Relaxed structures from a DFT study of interstitial F at the coincidence interface of Si-terminated NiSi2(111) with N-terminated TiN(111)

They can include metastable forms and reference structures, such as a clean host or a free molecule. Learned potentials proposed many of the starting structures, and made any amorphous part.

A periodic cell (FN48Ni36Si72Ti36), relaxed in r2SCAN with the first 45 atoms held:
193
Lattice="9.52 3.2978 0 -7.616 6.5957 0 -0.0159 -0.3525 24.9285" pbc="T T T"
Ti 0.306 1.656 19.233
Ti 2.287 3.661 19.218
Ti -0.454 4.377 19.205
Ti -3.348 4.911 19.335
Ti -6.318 5.461 19.349
Ti 3.211 0.944 19.36
Ti -2.504 2.222 19.355
Ti 8.033 2.756 19.421
Ti 5.094 3.204 19.421
Ti 4.212 5.913 19.357
Ti 1.45 6.527 19.365
Ti -1.447 7.036 19.392
N 1.895 2.041 20.399
N -0.888 2.814 20.391
N 1.159 4.834 20.39
N 4.813 1.485 20.456
N 6.697 3.858 20.46
N -1.688 5.34 20.525
N 0.177 7.631 20.457
N 0.099 0.089 20.561
N -3.789 3.319 20.61
N 3.753 4.257 20.557
N -4.71 5.871 20.609
N 3.059 7.093 20.62
Si -4.98 4.329 21.495
Si 1.004 1.163 21.707
Si -1.187 4.036 21.697
Si 2.369 4.491 21.696
Si 6.536 4.207 22.139
Si 0.58 7.601 22.135
Si -3.011 7.752 22.138
Ni -3.132 3.182 22.677
Ni -4.908 6.486 22.681
Ni 2.627 6.594 22.68
Ni 0.74 3.223 22.897
Ni 8.427 3.162 22.915
Ni 4.562 3.312 22.918
Ni -1.251 6.493 22.939
Si -1.142 2.089 23.432
Si 2.664 2.154 23.442
Si 0.696 5.419 23.445
Si 6.453 2.124 23.494
Si -3.08 5.336 23.52
Si 4.481 5.473 23.521
Si 2.723 8.744 23.526
Si -3.083 3.572 0.054
Si -4.922 6.853 0.056
Si 2.67 6.922 0.059
Si 0.763 3.581 0.178
Si 4.538 3.632 0.194
Si 8.425 3.593 0.191
Si -1.166 6.837 0.207
Ni 2.677 2.435 0.907
Ni -1.184 2.501 0.904
Ni 6.467 2.49 0.899
Ni 0.794 5.809 0.903
Ni -3.066 5.745 0.955
Ni 4.549 5.827 0.95
Ni 2.702 9.089 0.951
Si 2.665 4.666 1.645
Si 0.747 1.401 1.665
Si -4.956 4.695 1.72
Si -1.129 4.689 1.662
Si 6.455 4.695 1.671
Si -3.045 7.959 1.684
Si 0.772 7.996 1.662
Si -1.157 2.498 3.234
Si 2.672 2.474 3.238
Si 6.468 2.495 3.243
Si 0.771 5.792 3.227
Si -3.059 5.782 3.261
Si 4.577 5.818 3.253
Si 2.666 9.1 3.253
Ni 2.682 4.675 3.95
Ni 0.74 1.412 3.989
Ni -4.961 4.718 4.035
Ni -1.125 4.698 3.984
Ni 6.473 4.696 3.997
Ni -3.043 7.976 4.022
Ni 0.753 7.989 3.978
Si 2.659 6.88 4.74
Si -3.038 3.6 4.756
Si 0.768 3.597 4.769
Si 4.592 3.6 4.781
Si 8.372 3.6 4.78
Si -4.993 6.924 4.816
Si -1.136 6.869 4.797
Si -4.984 4.748 6.342
Si 2.697 4.688 6.292
Si 0.743 7.96 6.32
Si 0.652 1.464 6.433
Si -1.132 4.631 6.397
Si 6.543 4.739 6.41
Si -3.062 7.999 6.362
Ni 8.354 3.509 7.043
Ni -3.103 3.66 6.996
Ni 0.832 3.653 7.024
Ni 2.671 6.872 7.002
Ni 4.593 3.596 7.061
Ni -1.147 6.87 7.094
Ni -5.012 6.951 7.116
Si -3.086 5.848 7.825
Si 4.581 5.777 7.84
Si 6.448 2.487 7.889
Si 2.684 2.566 7.949
Si 0.752 5.795 7.905
Si 2.63 9.066 7.877
Ni -1.121 2.491 8.304
Si 0.693 3.635 9.337
Si -3 3.698 9.251
Si 2.617 6.868 9.303
Si 8.298 3.574 9.386
Si 4.552 3.626 9.519
Si -1.226 6.947 9.503
Si -5.145 7.07 9.513
Ni 6.437 2.504 10.139
Ni 4.702 5.817 10.102
Ni -3.169 5.963 10.066
Ni 0.436 1.557 10.205
Ni 2.663 2.656 10.248
Ni 0.553 5.814 10.165
Ni 2.511 8.94 10.184
Si -4.926 4.702 10.517
Si -1.434 2.663 10.732
Si 4.564 1.546 11.212
Si 0.472 7.911 11.244
Si -1.451 5.036 11.319
F 2.212 5.4 11.28
Si 6.483 4.317 11.421
Si 2.296 3.905 12.165
Si 0.439 1.609 12.338
Si -6.223 5.455 12.341
Si 4.315 6.052 12.289
N 4.77 1.569 12.998
N -1.764 5.34 13.038
N 0.197 7.674 13.014
N 6.691 3.85 13.124
N 3.775 4.466 13.076
N 3.086 7.145 13.136
N 0.24 -0.001 13.152
N 1.903 2.216 13.183
N -0.763 2.55 13.249
N -3.833 3.182 13.277
N 1.123 4.747 13.266
N -4.799 5.963 13.265
Ti -0.182 5.963 14.131
Ti -3.091 6.497 14.133
Ti 6.417 2.09 14.175
Ti -2.151 3.714 14.215
Ti 3.611 2.634 14.325
Ti -1.274 0.982 14.364
Ti 5.47 4.815 14.411
Ti 1.617 8.18 14.387
Ti 1.73 0.522 14.532
Ti 0.684 3.251 14.483
Ti -4.939 4.355 14.52
Ti 2.596 5.468 14.482
N -0.574 4.353 15.547
N -1.488 7.061 15.459
N 3.328 1.016 15.582
N 0.377 1.561 15.647
N -2.475 2.11 15.585
N 7.984 2.662 15.574
N 5.159 3.181 15.57
N 2.332 3.772 15.621
N -3.35 4.877 15.565
N 1.326 6.556 15.583
N -6.276 5.439 15.661
N 4.201 5.967 15.662
Ti 4.847 1.56 16.817
Ti 2.015 2.128 16.847
Ti -0.888 2.659 16.825
Ti 1.032 4.916 16.814
Ti -1.822 5.434 16.751
Ti 0.102 7.635 16.823
Ti 0.082 -0.079 16.87
Ti -3.738 3.207 16.853
Ti 6.724 3.751 16.851
Ti 3.903 4.33 16.865
Ti -4.628 5.973 16.854
Ti 2.946 7.106 16.886
N 0.711 3.235 17.993
N -2.139 3.811 18.038
N 1.661 0.467 18.065
N -1.249 1.036 18.081
N 6.433 2.12 18.136
N 3.612 2.62 18.081
N -4.983 4.332 18.108
N 5.472 4.852 18.114
N 2.644 5.423 18.064
N -0.207 6.022 18.059
N -3.05 6.523 18.092
N 1.652 8.192 18.114

A periodic cell (FN48Ni36Si72Ti36), relaxed in r2SCAN with the first 45 atoms held:
193
Lattice="9.52 3.2978 0 -7.616 6.5957 0 -0.0159 -0.3525 24.9285" pbc="T T T"
Ti 0.306 1.656 19.233
Ti 2.287 3.661 19.218
Ti -0.454 4.377 19.205
Ti -3.348 4.911 19.335
Ti -6.318 5.461 19.349
Ti 3.211 0.944 19.36
Ti -2.504 2.222 19.355
Ti 8.033 2.756 19.421
Ti 5.094 3.204 19.421
Ti 4.212 5.913 19.357
Ti 1.45 6.527 19.365
Ti -1.447 7.036 19.392
N 1.895 2.041 20.399
N -0.888 2.814 20.391
N 1.159 4.834 20.39
N 4.813 1.485 20.456
N 6.697 3.858 20.46
N -1.688 5.34 20.525
N 0.177 7.631 20.457
N 0.099 0.089 20.561
N -3.789 3.319 20.61
N 3.753 4.257 20.557
N -4.71 5.871 20.609
N 3.059 7.093 20.62
Si -4.98 4.329 21.495
Si 1.004 1.163 21.707
Si -1.187 4.036 21.697
Si 2.369 4.491 21.696
Si 6.536 4.207 22.139
Si 0.58 7.601 22.135
Si -3.011 7.752 22.138
Ni -3.132 3.182 22.677
Ni -4.908 6.486 22.681
Ni 2.627 6.594 22.68
Ni 0.74 3.223 22.897
Ni 8.427 3.162 22.915
Ni 4.562 3.312 22.918
Ni -1.251 6.493 22.939
Si -1.142 2.089 23.432
Si 2.664 2.154 23.442
Si 0.696 5.419 23.445
Si 6.453 2.124 23.494
Si -3.08 5.336 23.52
Si 4.481 5.473 23.521
Si 2.723 8.744 23.526
Si -3.092 3.559 0.051
Si -4.929 6.842 0.054
Si 2.662 6.911 0.054
Si 0.756 3.572 0.174
Si 4.531 3.62 0.193
Si 8.419 3.577 0.188
Si -1.179 6.821 0.206
Ni 2.666 2.426 0.899
Ni -1.189 2.487 0.887
Ni 6.462 2.473 0.893
Ni 0.785 5.798 0.897
Ni 2.697 9.074 0.946
Ni -3.083 5.722 0.953
Ni 4.536 5.815 0.954
Si -1.139 4.671 1.649
Si 2.651 4.653 1.646
Si 0.74 1.384 1.655
Si -4.971 4.678 1.735
Si 6.449 4.681 1.654
Si -3.057 7.942 1.665
Si 0.768 7.979 1.66
Si -1.168 2.477 3.212
Si 2.652 2.453 3.226
Si 6.46 2.469 3.23
Si 0.757 5.77 3.218
Si 2.653 9.074 3.247
Si -3.086 5.749 3.256
Si 4.555 5.796 3.255
Ni 0.722 1.387 3.971
Ni 2.656 4.65 3.954
Ni -1.142 4.672 3.963
Ni 6.466 4.673 3.967
Ni -3.063 7.947 3.983
Ni 0.749 7.964 3.977
Ni -4.991 4.692 4.065
Si -3.052 3.57 4.743
Si 4.579 3.571 4.739
Si 0.743 3.566 4.766
Si 8.358 3.577 4.768
Si -1.157 6.849 4.761
Si 2.636 6.84 4.783
Si -5.01 6.912 4.813
Si 2.672 4.645 6.299
Si 0.732 7.92 6.31
Si -3.077 7.977 6.321
Si 0.631 1.43 6.4
Si -1.162 4.607 6.356
Si -5.027 4.717 6.37
Si 6.544 4.722 6.369
Ni 8.34 3.472 7.031
Ni -3.122 3.631 6.985
Ni 0.779 3.616 7.027
Ni 4.613 3.573 6.989
Ni -1.172 6.841 7.037
Ni 2.631 6.818 7.088
Ni -5.021 6.968 7.106
Si 4.576 5.745 7.817
Si -3.102 5.814 7.801
Si 6.439 2.431 7.854
Si 0.687 5.763 7.903
Si 2.602 9.008 7.867
Si 2.638 2.621 8.071
Ni -1.203 2.409 8.311
Si -3.071 3.624 9.248
Si 0.52 3.577 9.333
Si 4.608 3.604 9.338
Si 8.237 3.483 9.378
Si -1.248 6.844 9.406
Si -5.278 6.909 9.417
Si 2.493 6.616 9.517
Ni 6.358 2.392 10.136
Ni 2.531 4.255 10.066
Ni 4.601 5.738 10.118
Ni -3.206 5.893 10.052
Ni 0.406 1.49 10.16
Ni 0.47 5.679 10.212
Ni 2.428 8.829 10.165
Si -4.983 4.646 10.491
Si -1.481 2.598 10.733
F 3.339 1.911 11.138
Si 0.459 7.779 11.246
Si -1.524 4.986 11.342
Si 6.469 4.224 11.429
Si -2.801 7.858 11.371
Si 2.215 3.948 12.237
Si 0.418 1.62 12.305
Si -6.202 5.446 12.33
Si 4.31 6.018 12.285
N 0.193 7.67 13.031
N 0.262 0.009 13.123
N 4.867 1.515 13.106
N 1.884 2.325 13.085
N 6.697 3.822 13.138
N 3.757 4.455 13.085
N -1.773 5.328 13.066
N 3.079 7.131 13.112
N -0.767 2.558 13.24
N -3.84 3.17 13.269
N 1.117 4.854 13.255
N -4.79 5.966 13.262
Ti 6.445 2.086 14.232
Ti -2.162 3.709 14.223
Ti -0.198 5.977 14.168
Ti -3.103 6.467 14.197
Ti 3.628 2.648 14.317
Ti -1.258 0.991 14.365
Ti 5.48 4.808 14.413
Ti 1.621 8.186 14.378
Ti 1.732 0.526 14.52
Ti 0.679 3.278 14.472
Ti -4.945 4.342 14.513
Ti 2.602 5.492 14.494
N -1.484 7.062 15.503
N 3.325 1.024 15.585
N 0.385 1.579 15.626
N -2.473 2.107 15.585
N 8 2.67 15.587
N 5.161 3.181 15.584
N 2.332 3.777 15.609
N -0.577 4.359 15.553
N -3.354 4.87 15.574
N 1.329 6.57 15.595
N -6.27 5.453 15.651
N 4.207 5.969 15.669
Ti 4.846 1.561 16.823
Ti 2.014 2.13 16.838
Ti -0.88 2.663 16.817
Ti -3.735 3.215 16.849
Ti 1.037 4.918 16.819
Ti -1.817 5.429 16.77
Ti 0.114 7.641 16.843
Ti 0.085 -0.068 16.861
Ti 6.726 3.756 16.855
Ti 3.9 4.334 16.863
Ti -4.627 5.973 16.852
Ti 2.949 7.117 16.888
N 0.714 3.236 17.991
N -2.138 3.807 18.043
N 1.664 0.471 18.062
N -1.247 1.039 18.081
N 6.433 2.124 18.14
N 3.609 2.624 18.08
N -4.98 4.335 18.11
N 5.471 4.853 18.114
N 2.646 5.43 18.064
N -0.204 6.025 18.064
N -3.051 6.523 18.095
N 1.658 8.2 18.117

A periodic cell (FN48Ni36Si72Ti36), relaxed in r2SCAN with the first 45 atoms held:
193
Lattice="9.52 3.2978 0 -7.616 6.5957 0 -0.0159 -0.3525 24.9285" pbc="T T T"
Ti 0.306 1.656 19.233
Ti 2.287 3.661 19.218
Ti -0.454 4.377 19.205
Ti -3.348 4.911 19.335
Ti -6.318 5.461 19.349
Ti 3.211 0.944 19.36
Ti -2.504 2.222 19.355
Ti 8.033 2.756 19.421
Ti 5.094 3.204 19.421
Ti 4.212 5.913 19.357
Ti 1.45 6.527 19.365
Ti -1.447 7.036 19.392
N 1.895 2.041 20.399
N -0.888 2.814 20.391
N 1.159 4.834 20.39
N 4.813 1.485 20.456
N 6.697 3.858 20.46
N -1.688 5.34 20.525
N 0.177 7.631 20.457
N 0.099 0.089 20.561
N -3.789 3.319 20.61
N 3.753 4.257 20.557
N -4.71 5.871 20.609
N 3.059 7.093 20.62
Si -4.98 4.329 21.495
Si 1.004 1.163 21.707
Si -1.187 4.036 21.697
Si 2.369 4.491 21.696
Si 6.536 4.207 22.139
Si 0.58 7.601 22.135
Si -3.011 7.752 22.138
Ni -3.132 3.182 22.677
Ni -4.908 6.486 22.681
Ni 2.627 6.594 22.68
Ni 0.74 3.223 22.897
Ni 8.427 3.162 22.915
Ni 4.562 3.312 22.918
Ni -1.251 6.493 22.939
Si -1.142 2.089 23.432
Si 2.664 2.154 23.442
Si 0.696 5.419 23.445
Si 6.453 2.124 23.494
Si -3.08 5.336 23.52
Si 4.481 5.473 23.521
Si 2.723 8.744 23.526
Si -3.071 3.577 0.051
Si -4.914 6.858 0.055
Si 2.679 6.927 0.056
Si 0.776 3.587 0.176
Si 4.551 3.639 0.193
Si 8.437 3.596 0.189
Si -1.16 6.841 0.206
Ni 2.69 2.443 0.903
Ni -1.168 2.506 0.894
Ni 6.479 2.494 0.897
Ni 0.802 5.816 0.896
Ni 4.563 5.838 0.946
Ni 2.715 9.093 0.949
Ni -3.061 5.747 0.957
Si 2.678 4.678 1.635
Si 0.763 1.404 1.657
Si -4.947 4.701 1.73
Si -1.119 4.694 1.654
Si 6.47 4.703 1.659
Si -3.033 7.965 1.678
Si 0.787 8.001 1.659
Si -1.131 2.51 3.222
Si 2.693 2.487 3.23
Si 6.492 2.501 3.236
Si 0.792 5.802 3.217
Si 4.601 5.833 3.246
Si 2.687 9.108 3.249
Si -3.05 5.789 3.261
Ni 2.709 4.694 3.934
Ni 0.764 1.421 3.977
Ni -1.11 4.708 3.97
Ni 6.503 4.707 3.978
Ni -3.024 7.985 4.01
Ni 0.779 7.995 3.974
Ni -4.952 4.725 4.058
Si -3.015 3.607 4.748
Si 0.793 3.612 4.736
Si 4.62 3.615 4.752
Si 8.399 3.609 4.766
Si -4.973 6.938 4.819
Si -1.113 6.878 4.782
Si 2.675 6.887 4.77
Si 2.749 4.719 6.269
Si -3.028 8.014 6.339
Si 0.774 7.975 6.309
Si 0.687 1.482 6.421
Si -1.105 4.64 6.379
Si -4.985 4.764 6.367
Si 6.583 4.762 6.384
Ni 8.391 3.528 7.027
Ni 4.652 3.624 7.021
Ni -3.089 3.673 6.984
Ni 0.883 3.686 6.971
Ni -1.124 6.884 7.072
Ni 2.669 6.879 7.064
Ni -4.982 6.979 7.122
Si 4.584 5.799 7.841
Si -3.059 5.865 7.817
Si 6.495 2.501 7.868
Si 2.753 2.591 7.89
Si 0.763 5.819 7.9
Si 2.66 9.066 7.892
Ni -1.068 2.514 8.246
Si -3.023 3.723 9.222
Si 0.921 3.678 9.234
Si 8.38 3.587 9.348
Si 4.654 3.649 9.419
Si 2.565 6.782 9.495
Si -1.184 6.939 9.457
Si -5.118 7.127 9.524
Ni 6.527 2.475 10.125
Ni 4.613 5.818 10.111
Ni -3.156 6.022 10.059
Ni 0.497 1.593 10.196
Ni 2.769 2.752 10.2
Ni 0.582 5.753 10.188
Ni 2.573 8.963 10.175
Si -1.056 3.098 10.485
Si -4.888 4.725 10.506
Si 4.571 1.54 11.207
Si 0.54 7.817 11.251
F -2.307 2.148 11.416
Si -1.467 5.207 11.361
Si 6.246 4.061 11.541
Si 2.317 3.755 12.206
Si 0.392 1.607 12.326
Si -6.227 5.457 12.335
Si 4.297 6.025 12.282
N 4.769 1.559 13.002
N 0.196 7.667 13.021
N 0.227 -0.003 13.147
N 3.772 4.441 13.076
N -1.777 5.354 13.071
N 3.072 7.133 13.103
N 1.898 2.215 13.15
N 6.658 3.782 13.195
N 1.164 4.778 13.151
N -0.755 2.55 13.29
N -3.858 3.168 13.288
N -4.807 5.957 13.264
Ti -0.17 5.956 14.146
Ti 6.417 2.053 14.211
Ti -2.158 3.707 14.223
Ti -3.102 6.495 14.155
Ti -1.276 0.979 14.383
Ti 3.623 2.626 14.353
Ti 5.452 4.817 14.44
Ti 1.61 8.178 14.386
Ti 1.722 0.524 14.524
Ti 0.689 3.278 14.458
Ti -4.949 4.35 14.513
Ti 2.592 5.468 14.455
N -0.574 4.351 15.54
N -1.492 7.048 15.48
N 3.321 1.011 15.591
N 0.38 1.57 15.64
N -2.48 2.109 15.593
N 7.984 2.658 15.587
N 5.157 3.173 15.594
N 2.33 3.774 15.61
N -3.361 4.869 15.567
N 1.327 6.554 15.579
N -6.281 5.442 15.656
N 4.191 5.966 15.665
Ti -1.822 5.428 16.749
Ti 4.84 1.553 16.832
Ti 2.011 2.126 16.843
Ti -0.886 2.662 16.819
Ti 1.033 4.913 16.806
Ti 0.102 7.632 16.828
Ti 0.083 -0.081 16.871
Ti -3.74 3.204 16.855
Ti 6.719 3.749 16.86
Ti 3.891 4.331 16.87
Ti -4.635 5.97 16.852
Ti 2.942 7.101 16.88
N 0.711 3.237 17.991
N -2.141 3.807 18.039
N 1.66 0.468 18.064
N -1.248 1.037 18.08
N 6.431 2.116 18.14
N 3.608 2.619 18.083
N -4.987 4.331 18.107
N 5.468 4.851 18.116
N 2.639 5.425 18.066
N -0.207 6.018 18.058
N -3.051 6.519 18.094
N 1.652 8.192 18.114

A periodic cell (FN48Ni36Si72Ti36), relaxed in r2SCAN with the first 45 atoms held:
193
Lattice="9.52 3.2978 0 -7.616 6.5957 0 -0.0159 -0.3525 24.9285" pbc="T T T"
Ti 0.306 1.656 19.233
Ti 2.287 3.661 19.218
Ti -0.454 4.377 19.205
Ti -3.348 4.911 19.335
Ti -6.318 5.461 19.349
Ti 3.211 0.944 19.36
Ti -2.504 2.222 19.355
Ti 8.033 2.756 19.421
Ti 5.094 3.204 19.421
Ti 4.212 5.913 19.357
Ti 1.45 6.527 19.365
Ti -1.447 7.036 19.392
N 1.895 2.041 20.399
N -0.888 2.814 20.391
N 1.159 4.834 20.39
N 4.813 1.485 20.456
N 6.697 3.858 20.46
N -1.688 5.34 20.525
N 0.177 7.631 20.457
N 0.099 0.089 20.561
N -3.789 3.319 20.61
N 3.753 4.257 20.557
N -4.71 5.871 20.609
N 3.059 7.093 20.62
Si -4.98 4.329 21.495
Si 1.004 1.163 21.707
Si -1.187 4.036 21.697
Si 2.369 4.491 21.696
Si 6.536 4.207 22.139
Si 0.58 7.601 22.135
Si -3.011 7.752 22.138
Ni -3.132 3.182 22.677
Ni -4.908 6.486 22.681
Ni 2.627 6.594 22.68
Ni 0.74 3.223 22.897
Ni 8.427 3.162 22.915
Ni 4.562 3.312 22.918
Ni -1.251 6.493 22.939
Si -1.142 2.089 23.432
Si 2.664 2.154 23.442
Si 0.696 5.419 23.445
Si 6.453 2.124 23.494
Si -3.08 5.336 23.52
Si 4.481 5.473 23.521
Si 2.723 8.744 23.526
Si -3.098 3.548 0.05
Si -4.934 6.83 0.056
Si 2.656 6.898 0.056
Si 0.75 3.553 0.175
Si 4.525 3.602 0.192
Si 8.414 3.563 0.188
Si -1.185 6.804 0.206
Ni 2.66 2.409 0.905
Ni -1.199 2.473 0.888
Ni 6.457 2.456 0.891
Ni 0.777 5.778 0.898
Ni 4.532 5.795 0.947
Ni 2.689 9.058 0.949
Ni -3.09 5.707 0.953
Si 2.646 4.637 1.643
Si 0.728 1.369 1.657
Si -4.978 4.656 1.726
Si -1.149 4.654 1.654
Si 6.441 4.662 1.654
Si -3.061 7.924 1.667
Si 0.759 7.96 1.66
Si -1.185 2.449 3.214
Si 2.641 2.425 3.232
Si 6.451 2.438 3.228
Si 0.744 5.739 3.219
Si 4.546 5.763 3.246
Si 2.64 9.047 3.25
Si -3.098 5.722 3.256
Ni 0.702 1.361 3.976
Ni -1.162 4.644 3.97
Ni 2.649 4.623 3.95
Ni 6.453 4.636 3.969
Ni -3.067 7.917 3.989
Ni 0.735 7.93 3.978
Ni -5.001 4.649 4.052
Si -3.067 3.53 4.748
Si 4.569 3.539 4.74
Si 0.73 3.542 4.761
Si 8.342 3.539 4.776
Si -1.164 6.813 4.777
Si 2.624 6.814 4.775
Si -5.026 6.87 4.781
Si 2.653 4.621 6.287
Si -3.092 7.929 6.316
Si 0.713 7.884 6.313
Si 0.59 1.405 6.42
Si -1.183 4.563 6.37
Si -5.046 4.671 6.355
Si 6.509 4.661 6.37
Ni 8.307 3.432 7.046
Ni 4.574 3.524 6.999
Ni -3.152 3.565 6.993
Ni 0.771 3.599 7.018
Ni -1.188 6.8 7.066
Ni 2.61 6.786 7.075
Ni -5.062 6.909 7.055
Si 4.522 5.691 7.838
Si -3.136 5.767 7.753
Si 6.419 2.396 7.884
Si 2.647 2.523 7.905
Si 0.69 5.716 7.929
Si 2.588 8.985 7.863
Ni -1.147 2.389 8.317
Si -3.058 3.507 9.24
Si 0.679 3.549 9.338
Si 4.597 3.52 9.35
Si 8.28 3.484 9.399
Si -1.21 6.794 9.448
Si -5.226 6.993 9.369
Si 2.53 6.665 9.469
Ni -3.181 5.676 9.939
Ni 4.594 5.63 10.129
Ni 0.471 1.466 10.203
Ni 6.421 2.354 10.165
Ni 2.699 2.726 10.219
Ni 0.598 5.655 10.219
Ni 2.498 8.863 10.161
Si -5.02 4.539 10.443
Si -1.418 2.539 10.706
Si -1.355 4.887 11.306
Si 0.508 7.752 11.257
Si 4.589 1.912 11.445
Si 6.466 4.241 11.417
F -3.477 6.901 11.412
Si 2.331 3.757 12.222
Si 0.432 1.581 12.332
Si -6.193 5.436 12.32
Si 4.312 6.023 12.29
N -1.763 5.335 12.985
N 0.201 7.675 13.035
N 0.261 -0.015 13.149
N 6.706 3.847 13.139
N 3.776 4.455 13.093
N 3.078 7.128 13.115
N 4.812 1.724 13.175
N 1.917 2.216 13.169
N -0.748 2.549 13.239
N 1.171 4.78 13.158
N -3.836 3.176 13.264
N -4.807 5.947 13.294
Ti -0.176 5.964 14.12
Ti -3.069 6.49 14.129
Ti 6.461 2.098 14.227
Ti -2.149 3.717 14.206
Ti -1.255 0.992 14.373
Ti 3.607 2.669 14.434
Ti 5.487 4.823 14.417
Ti 1.642 8.183 14.389
Ti 1.739 0.526 14.533
Ti 0.685 3.28 14.454
Ti -4.939 4.348 14.52
Ti 2.593 5.488 14.459
N -0.572 4.361 15.529
N -1.483 7.062 15.465
N 3.335 1.015 15.603
N 0.387 1.579 15.636
N -2.468 2.118 15.584
N 8 2.672 15.587
N 5.175 3.197 15.611
N 2.32 3.791 15.625
N -3.346 4.887 15.552
N 1.327 6.561 15.58
N -6.269 5.445 15.663
N 4.202 5.969 15.662
Ti -1.814 5.436 16.741
Ti 4.85 1.563 16.839
Ti -0.882 2.669 16.814
Ti -3.73 3.217 16.849
Ti 1.037 4.916 16.804
Ti 0.106 7.639 16.823
Ti 0.082 -0.077 16.869
Ti 2.007 2.13 16.854
Ti 6.728 3.766 16.87
Ti 3.899 4.35 16.878
Ti -4.629 5.978 16.854
Ti 2.946 7.109 16.884
N 0.71 3.242 17.993
N -2.136 3.814 18.037
N 1.663 0.47 18.066
N -1.243 1.043 18.083
N 6.437 2.124 18.141
N 3.61 2.624 18.085
N -4.983 4.333 18.106
N 5.473 4.86 18.117
N 2.638 5.431 18.068
N -0.206 6.023 18.058
N -3.046 6.521 18.093
N 1.655 8.196 18.116
